Formula, Space group, Functional, Result
Hg4Se3S, P-43m, DFT (LDA), ΔE_mix vs. F-43m HgSe and F-43m HgS 3.844 meV atom⁻¹
YAgO2, P2/m, DFT-PBEsol, harmonic mean of the directional hole effective masses 1.540 m_e